Within r2SCAN+rVV10, Fe2NiSn (F-43m, No. 216) is found to have an average volume per atom of 13.3 Å³/atom.

Sc2AlN3 (I4/mmm) (+2.25% uniaxial strain along [001]) was studied in GGA-PBEsol, where its E(ε) − E(0) equals 4.996 meV/atom and its uniaxial stress σ (positive in tension) equals 6.766 GPa.

C6GeSn (P3m1, No. 156) was studied in PET-MAD-S 1.6 (machine-learned potential) (remark: without LO-TO splitting), where its highest Γ-point phonon frequency equals 1206 1/cm.

AgAlNiTi (F-43m, No. 216) (8 GPa) was studied in r²SCAN, where its average volume per atom equals 13.8 Å³/atom.

GaH12NSi3 (R3m, No. 160) was studied in vdW-DF2, where its calculated direct gap E_g,dir equals 4.551 eV.

CrNi4 (I4/m, No. 87) was studied in GGA-PBEsol, where its θ_D from elastic constants equals 546.9 K.

Within PET-MAD-S 1.6 (machine-learned potential), lutetium tantalate (P2/c, No. 13) (+2.4% axial strain along [010] at fixed cross-section) (remark: without LO-TO splitting) is found to have a highest Γ-point phonon frequency of 785 1/cm.

KTl2TaO4 (Cm) was studied in GGA-PBEsol, where its average volume per atom equals 21.0 Å³/atom.

Within r²SCAN, Mg3SSe2 (Immm) is found to have a min. optical phonon freq. at Γ (imag. as negative) of 113.0 1/cm, an average lattice thermal conductivity at 300 K of 6.043 W/(m·K) and a κ_l,avg (300 K, no isotope scattering) of 6.162 W/(m·K).

Within r²SCAN, SrPd2P4 (I4/mmm) (remark: doubtful) is found to have an electron-phonon resistivity at 300 K of 71.0 μΩ-cm.

Within GGA-PBEsol, cubic boron arsenide is found to have a calculated band gap of 1.08 eV. Experiment gives it a band gap of 1.81 eV (cubic).

half-Heusler GeHfPt (+1.2% uniaxial strain parallel to [001]) was studied in GGA-PBEsol (remark: without LO-TO splitting), where its highest Γ-point phonon frequency equals 184 1/cm.